Simulation summary

formula	space group	functional	remark	result
Ru₄Co	#166	PET-OMat-S (machine-learned potential)	-	elastic constant C44 130.9 GPa
Sn2SSe	P4/mmm	LDA	-	elastic constant C44 16.13 GPa
Zn₅HgSe₆	#156	Stillinger-Weber (force field)	-	elastic constant C44 22.01 GPa
MgZnSbI	#156	SevenNet-0 (machine-learned potential)	doubtful: it relaxed to a cell whose proportions differ from the given one's by over 8%	elastic constant C44 8.02 GPa; Poisson's ratio (Hill average) 0.389; longitudinal speed of sound in a polycrystal 3.289 km/s; transverse speed of sound in a polycrystal 1.401 km/s; elastic Debye temperature 144.3 K
Sc₆InN₇	#166	MACE-MPA-0 (machine-learned potential)	-	elastic constant C44 120.3 GPa; Poisson's ratio (Hill average) 0.204; longitudinal speed of sound in a polycrystal 8.673 km/s; transverse speed of sound in a polycrystal 5.286 km/s; elastic Debye temperature 765.1 K
Sc₃InGaN₅	#160	SevenNet-0 (machine-learned potential)	-	elastic constant C44 66.16 GPa; Poisson's ratio (Hill average) 0.338; longitudinal speed of sound in a polycrystal 6.997 km/s; transverse speed of sound in a polycrystal 3.460 km/s; elastic Debye temperature 514.3 K
Pt₃Au	#221	AM05	-	elastic constant C44 87.37 GPa; Poisson's ratio (Hill average) 0.380; longitudinal speed of sound in a polycrystal 4.018 km/s; transverse speed of sound in a polycrystal 1.766 km/s; elastic Debye temperature 238.9 K
Cd₃Be₃SSe₅	#156	MACE-MPA-0+D3(BJ) (machine-learned potential)	-	elastic constant C44 1.72 GPa; Poisson's ratio (Hill average) 0.422; longitudinal speed of sound in a polycrystal 3.950 km/s; transverse speed of sound in a polycrystal 1.449 km/s; elastic Debye temperature 175.3 K
Ni₉Pt₂Co	#123	MACE-MPA-0 (machine-learned potential)	-	elastic constant C44 128.7 GPa
Zn₂SeTe	#160	PET-OMat-S (machine-learned potential)	-	elastic constant C44 19.91 GPa; Poisson's ratio (Hill average) 0.291; longitudinal speed of sound in a polycrystal 3.856 km/s; transverse speed of sound in a polycrystal 2.093 km/s; elastic Debye temperature 232.9 K
LiAgIn₂S₄	#82	PET-OMAD-S (machine-learned potential)	-	elastic constant C44 24.40 GPa
GaBAsSb	#160	PET-OMAD-S (machine-learned potential)	-	elastic constant C44 41.90 GPa; Poisson's ratio (Hill average) 0.245; Vickers hardness (empirical estimate) 7.338 GPa; longitudinal speed of sound in a polycrystal 5.024 km/s; transverse speed of sound in a polycrystal 2.920 km/s; elastic Debye temperature 354.2 K